Computed values

We ran ωB97M-V//r2SCAN+rVV10 with a CCSD(T) cluster correction on the reaction SiH2Cl* + H* → SiH2* + HCl(g) (elimination from an adsorbed fragment; the group's Cl leaves with the other site's H, and its Si atom bonds to that site) at two neighbouring rebonded atoms at a step's foot (Si-SiH2Cl and Si-H) on otherwise H-passivated Si(001)-2×1 surface with rebonded SB steps (4.73 nm² cell) (remark: not checked against measurements) and found that its Ea is 3.15 eV and its activation energy of the reverse reaction starting from the adsorbed products is 1.18 eV. We ran r2SCAN+rVV10 on the reaction O-H* + SiMe3(NMe2) → O-SiMe3* + HNMe2 (SiMe3(NMe2) = (dimethylamino)trimethylsilane) on SiOCH model surface of methylated a-SiO₂ (2.8 Si-CH₃/nm², 1.4 OH/nm²) (1.45 nm² cell) (remark: this method missed its lab check on barriers; one patch of a glass that a learned potential made; the slab may have a lower form) and found that its activation energy from the adsorbed state is 0.56 eV and its apparent activation energy relative to the separated reactants is -0.28 eV.